Calculated properties

We ran r2SCAN+rVV10 on RbBaNbS₄ in P2₁/m and found that its pressure coefficient of the band gap dE_g/dP is -40.5 meV/GPa, its calculated ∂E_g/∂(ln V) is 0.71 eV, its calculated logarithmic volume derivative of the minimum direct bandgap is 0.17 eV and its bulk modulus (K) is 17.5 GPa.

We ran DFT-r2SCAN on Nb2AsP in Imm2 and found that its number of electrons in occupied 3p states per P atom is 3.5 and its normalized first moment of the occupied P 3p projected density of states about E_F is -3.91 eV.